Calculated properties

## Ir2Ni2Ru (space group Immm, orthorhombic)
r2SCAN results
mean Bader charge (Ni): 0.20 e
mean Bader charge (Ru): 0.28 e
mean Bader charge (Ir): -0.34 e

## CeMn3O12Ra4 (space group R-3m, rhombohedral)
r2SCAN+U results
mean Bader charge (Ra): 1.65 e
mean Bader charge (Ce): 2.32 e
mean Bader charge (Mn): 1.95 e
mean Bader charge (O): -1.23 e

## Mn3Pt (space group Pmmn, orthorhombic)
r2SCAN results
mean Bader charge (Mn): 0.56 e
mean Bader charge (Pt): -1.67 e

## C4CoLa2 (space group Ibam, orthorhombic)
r2SCAN results
mean Bader charge (La): 1.71 e
mean Bader charge (Co): 0.47 e
mean Bader charge (C): -0.97 e

## 1:2 ordered perovskite Ba3MgO9Ta2
r2SCAN results
mean Bader charge (Ba): 1.59 e
mean Bader charge (Mg): 1.77 e
mean Bader charge (Ta): 2.95 e
mean Bader charge (O): -1.38 e

## Cu3Y4Zn (space group Pmmm, orthorhombic)
r2SCAN results
mean Bader charge (Y): 1.50 e
mean Bader charge (Cu): -1.53 e
mean Bader charge (Zn): -1.42 e

## BaCsPS4 (space group Pnma, orthorhombic)
r2SCAN+rVV10 results
mean Bader charge (Cs): 0.83 e
mean Bader charge (Ba): 1.52 e
mean Bader charge (P): 1.61 e
mean Bader charge (S): -0.99 e

## VW2Ir3 (space group Pmmm)
r2SCAN results
mean Bader charge (V): 1.16 e
mean Bader charge (W): 0.90 e
mean Bader charge (Ir): -0.99 e

## FrKS3Sn (space group C2/m, monoclinic)
r2SCAN+rVV10 results
mean Bader charge (Fr): 0.82 e
mean Bader charge (K): 0.84 e
mean Bader charge (Sn): 1.55 e
mean Bader charge (S): -1.07 e

## Al3PdSr2 (space group R-3m, rhombohedral)
r2SCAN results
mean Bader charge (Sr): 1.24 e
mean Bader charge (Pd): -1.50 e
mean Bader charge (Al): -0.33 e

## Ga5Ti4V (space group P4/mmm, tetragonal)
r2SCAN results
mean Bader charge (Ti): 0.94 e
mean Bader charge (V): 0.67 e
mean Bader charge (Ga): -0.89 e

## NiPTe (space group Pmn21, orthorhombic)
r2SCAN results
mean Bader charge (Ni): 0.17 e
mean Bader charge (P): -0.26 e
mean Bader charge (Te): 0.09 e

## SbScZr (space group I4/mmm, tetragonal)
r2SCAN results
mean Bader charge (Sc): 1.43 e
mean Bader charge (Zr): 0.53 e
mean Bader charge (Sb): -1.96 e

## AlCu6Li (space group P-6m2, hexagonal)
r2SCAN results
mean Bader charge (Li): 0.84 e
mean Bader charge (Cu): -0.42 e
mean Bader charge (Al): 1.66 e

## In2Pd3Zn2 (space group C2/m, monoclinic)
r2SCAN results
mean Bader charge (Pd): -0.61 e
mean Bader charge (Zn): 0.31 e
mean Bader charge (In): 0.61 e

## Ge2Ni6Y3 (space group Im-3m, cubic)
r2SCAN results
mean Bader charge (Y): 1.51 e
mean Bader charge (Ni): -0.48 e
mean Bader charge (Ge): -0.70 e